CsKHf₄Sb₄ON (#123)
functional: r²SCAN
shear modulus: 28 GPa
Young's modulus: 69 GPa

Zr3Ni (Pnma), (001) surface, no spin
functional: r²SCAN
work function: 3.5 eV

BaSe₂ (#205), (100) surface
functional: r2SCAN+rVV10
ionization energy: 4.7 eV

TaCoGe (#216), (331) surface, spin-paired calculation
functional: r²SCAN
remark: may be polar
surface energy: 2.8 J/m²

CrHf2N4 (P63/mmc)
functional: r²SCAN
remark: the magnetic order is undecided
largest atomic moment: 1.80 μB
magnetisation: 0.27 T
size of the spin polarisation at Fermi level: 63 %
lead of parallel spins over the best other order: 0.0 meV per magnetic atom

Ta2WB2C2 (P-6m2)
functional: r²SCAN
magnetic moment: 0.0 μB per atom

Ti₃O₅ (#12), (100) surface
functional: r²SCAN
work function: 3.9 eV

LiAl₅Sb₄Te₂ (#5)
functional: derived from HSE06, and from the study of doping limits (r2SCAN+rVV10, against HSE06's band edges)
span between the two doping limits: 0.59 eV

RhIrGe₂ (#31), (100) surface
functional: r²SCAN
work function: 4.7 eV

Ge₄Re₃Te₃ (#229)
functional: r2SCAN+rVV10
magnetic moment: 0.0 μB per atom

Rb3Sc2AlF12 (P-1)
functional: r²SCAN
calculated band gap: 6.9 eV

CsLa7Al4Ge4As2Te2 (R-3m)
functional: r2SCAN+rVV10
magnetic moment: 0.0 μB per atom

ZrN (#194)
functional: r²SCAN
density: 7.25 g/cm³
energy above competing phases: 59 meV/atom
cohesive energy: 7.13 eV/atom
states at Fermi level: 0.25 per eV per atom
measured: ZrN (NaCl type, Fm-3m): density = 7.349 g/cm³ (X-ray density), cohesive energy = 7.52 eV per atom

Ti₂PbB (#63)
functional: r²SCAN
density: 7.65 g/cm³
energy above competing phases: 139 meV/atom
cohesive energy: 4.97 eV/atom
states at Fermi level: 0.61 per eV per atom

GdGa23B8N32 (P1)
functional: r²SCAN
volume: 11 Å³ per atom

LiZnSnSbO₆ (#34)
functional: r2SCAN+rVV10
bulk modulus: 153 GPa

MnTiO₄ (#65)
functional: r2SCANh
calculated least direct gap: 1.59 eV
density: 4.75 g/cm³
energy above competing phases: 19 meV/atom

SnMoO₄F₂ (#2)
functional: HSE
calculated band gap: 3.5 eV

La2Pt8As (Amm2)
functional: r²SCAN
magnetic moment: 0.0 μB per atom

HfOsIrIn (#216)
functional: r²SCAN
density: 16.74 g/cm³
cohesive energy: 6.52 eV/atom
states at Fermi level: 0.057 per eV per atom

Rb₃VOSe₃ (#62)
functional: r2SCAN+rVV10
density: 3.85 g/cm³
energy above competing phases: 1 meV/atom
cohesive energy: 3.87 eV/atom

Mg₃ZnO₄ (#123)
functional: r²SCAN
density: 4.46 g/cm³
energy above competing phases: 24 meV/atom
cohesive energy: 4.86 eV/atom

Ni2Pd4GaSi5 (Pmn21)
functional: r²SCAN
bulk modulus: 164 GPa

Sr₈Al₁₂SnO₂₄ (#221)
functional: r²SCAN
shear modulus: 44 GPa
Young's modulus: 113 GPa

Sr₆Cd₂As₂Te₅ (#166), neutral vacant tellurium site
functional: r2SCAN+rVV10
remark: unsure
change of the net moment by a vacancy: 0.00 μB

Zr₅Ge₃Te (#14)
functional: r²SCAN
density: 7.27 g/cm³
energy above competing phases: 15 meV/atom
cohesive energy: 5.63 eV/atom
states at Fermi level: 0.46 per eV per atom

SrPdO₃ (#61)
functional: r2SCAN+rVV10
mean surface energy of the equilibrium shape: 1.00 J/m²
share of the equilibrium shape on its main form of face: 47 %
flatness of the equilibrium shape: 1.07
elongation of the equilibrium shape: 2.7
sphericity of the equilibrium shape: 0.82
formation energy of a 5 nm particle: -1.569 eV per atom

La₇ScTi₈Sb₈O₄₈ (#149)
functional: HSE
calculated band gap: 4.7 eV

Ti₇W₂C₆Sb₂ (#12)
functional: GGA-PBEsol
shear modulus: 107 GPa
Young's modulus: 267 GPa

Sc2Ge3Br6Cl6 (P-31m)
functional: HSE
calculated band gap: 2.9 eV

CdHfN₂ (#166)
functional: HSE
calculated least direct gap: 3.37 eV
calculated band gap with spin-orbit coupling: 2.83 eV

LiRhSiO₄ (#62)
functional: r²SCAN
shear modulus: 87 GPa
Young's modulus: 219 GPa